DFT results

With r²SCAN+D3(BJ)-ATM, we obtain for monoclinic Cu₂LuYTe₄ (#10) a volume of 27.3 Å³/atom.
With WC, we obtain for orthorhombic CuPt₂Y₂ (#71) (remark: doubtful: the average over energy may be far from the value at the Fermi level itself, and can even change the other way) a density of states within about 0.2 eV of the Fermi level of 0.563 states/eV per atom.
Calculations on monoclinic InTl₂K₃O₆ (#12) with r²SCAN+D3(BJ)-ATM yield a computed smallest direct gap of 1.766 eV.
With HSE06+BSE, we obtain for rhombohedral BTO (+2.4% (0001) biaxial strain, out-of-plane dimension fixed) a binding energy of the lowest direct exciton of 0.811 eV, an energy of the lowest bright exciton of 3.860 eV and a refractive index at 589 nm with excitons of 2.329. In experiments on unstrained BaTiO3 (P4mm), the refractive index is 2.39 (single crystal, wavelength not explicitly stated).
With HSE, we obtain for A15 V3As (Pm-3n) a lowest optical phonon at the zone centre (negative if imaginary) of 139.5 cm⁻¹.
With HSE, we obtain for rhombohedral manganese hexafluorotitanate (MnTiF₆) (#148) a computed band gap of 3.98 eV.
With GGA-PBEsol, we obtain for tetragonal Ag₂CaSiSe₄ (#121) a lowest optical phonon at the zone centre (negative if imaginary) of -41.75 cm⁻¹.
Calculations on tetragonal Pt₅CdAs (#123) (constrained to the CdPt₅P lattice) with HSE (remark: without LO-TO splitting) yield a top optical phonon of 257 cm-1.
With GGA-PBEsol, we obtain for orthorhombic MoW₂Ta₃ (#35) a phonon-limited resistivity at 300 K of 8.4 μΩ cm.
With r²SCAN, we obtain for orthorhombic LaSeCl (#62) a mean electronic relative permittivity of 6.294 and a long-wavelength refractive index (mean over directions) of 2.509.
Calculations on Sc3AlN4 (Cmmm) (-1% biaxial strain in the (001) plane) with M05-2X yield a computed band gap of 4.09 eV.
Calculations on TiFeIrZn (F-43m) with MACE-MPA-0 (machine-learned potential) yield a lowest optical phonon at the zone centre (negative if imaginary) of 169.4 cm⁻¹.